First-principles data

Bi₅Ni₃K (P6mm)
functional: r2SCAN
density ρ: 8.64 g cm⁻³
formation energy with respect to competing phases: 29 meV per atom
atomisation energy per atom: 3.00 eV atom⁻¹
electronic DOS g(E_F): 0.27 per eV per atom

AlAuMg (Pnma)
functional: r²SCAN, from the optical spectrum
conduction-electron plasma energy: 5.81 eV

phosgenite-type lead bromocarbonate
functional: G0W0 with spin-orbit coupling
calculated electronic band gap: 4.0 eV

AgNa₂As (Cmcm)
functional: r2SCAN
electron effective mass m*: 0.29 m₀

Sn₂NaKI₆ (R3)
functional: HSE06
calculated E_g^dir: 1.90 eV

CdAg₂Y (Fm-3m)
functional: r2SCAN
density ρ: 8.29 g cm⁻³
formation energy with respect to competing phases: 2 meV per atom
atomisation energy per atom: 3.03 eV atom⁻¹
electronic DOS g(E_F): 0.66 per eV per atom

tetragonal trinickel phosphide
functional: r2SCAN
density ρ: 8.08 g cm⁻³
formation energy with respect to competing phases: -16 meV per atom
atomisation energy per atom: 4.77 eV atom⁻¹
electronic DOS g(E_F): 0.53 per eV per atom
measured: density = 7.7 g/cm³ (Fe3P type, 298 K)

Eu2SnBr6 (P-3m1)
functional: r²SCAN+rVV10
remark: the magnetic order is undecided
net magnetic moment μ: 1.6 μ_B/atom

Ca3SnO (P63/mmc)
functional: r2SCAN
r2SCAN-calculated ε_inf: 10.90

LiBeN (P4/nmm)
functional: r2SCAN
ion-clamped dielectric constant: 4.13
minimum optical phonon frequency at q = 0: 181 cm^-1
maximum zone-center phonon frequency with LO-TO splitting: 968 cm^-1
static birefringence: 2.32
lowest IR-active phonon frequency: 181 cm^-1

Bi₃Te₄I (R3m)
functional: HSE06+D3
calculated electronic band gap: 0.9 eV

antiperovskite Mn3RhN (Pm-3m)
functional: r2SCAN
highest magnetic moment on any atom: 3.17 Bohr magnetons
magnetization: 0.00 T
abs(P(E_F)): 0.0 %
energy advantage of parallel spin alignment over the best alternative arrangement: -193 meV per magnetic atom

In₄SiP (P-3m1), wavelength: 532, thickness: 10
functional: PBEsol
plasma energy (minimum over polarisation directions): 4.70 eV
reflectance R at λ = 532 nm: 80 %
LSPR quality factor −ε′/ε″ (λ = 532 nm): 1.70
L* value: 92
CIE a*: 0.00
CIE 1976 colour parameter b*: 3

SmMnO3 (Pnma)
functional: r2SCAN
effective hole mass m_h* along the direction of largest mass: 2.13 m₀
vertical energy spacing from the valence band edge to the next band below: 0.62 eV
minimum energy separation to the next conduction band for states near the CBM: 0.33 eV
minimum splitting between the top two valence bands near the VBM: 0.17 eV
energy separation between the CBM and the opposite-spin conduction band edge: 0.00 eV
absolute VBM offset between spin channels: 0.00 eV

GaAc₃Br₃ (Pm-3m)
functional: r2SCAN
intrinsic resistivity at 300 K: 43 uOhm cm

BaNaSi₂O₆ (Fm-3m)
functional: r2SCAN
highest magnetic moment on any atom: 0.16 Bohr magnetons
magnetization: 0.12 T
abs(P(E_F)): 98 %
energy advantage of parallel spin alignment over the best alternative arrangement: 6 meV per magnetic atom

ZnLi₂SiTe₄ (I-42m)
functional: HSE06
formation energy from the elements: -0.6 eV atom⁻¹

Y₅SrAs₄ (R-3m)
functional: r2SCAN
density ρ: 4.72 g cm⁻³
formation energy with respect to competing phases: 54 meV per atom
atomisation energy per atom: 4.79 eV atom⁻¹
electronic DOS g(E_F): 0.26 per eV per atom

ZnRu (P4/nmm)
functional: r2SCAN
formation energy from the elements: -0.1 eV atom⁻¹

TiSi₂O₆ (P4₃2₁2)
functional: r²SCAN+rVV10
volume: 15 Å^3/atom

RhRu₃Ge₄ (R3)
functional: r2SCAN
net magnetic moment μ: 0.1 μ_B/atom

Pd₂CaP₂ (I4/mmm)
functional: r²SCAN+rVV10, from the optical spectrum
conduction-electron plasma energy: 5.12 eV

cadmium cyanamide (R-3m)
functional: r²SCAN+D4
density ρ: 4.85 g cm⁻³
formation energy with respect to competing phases: -31 meV per atom

ZrMg₂S₄ (Cmmm), gap: own, wavelength: 589, thickness: 500
functional: r²SCAN with independent particles and LDA's gap, where absorption reaches 1 per μm
remark: by direct transitions alone, 0.10 eV above the indirect gap
E(α = 1 μm⁻¹): 1.15 eV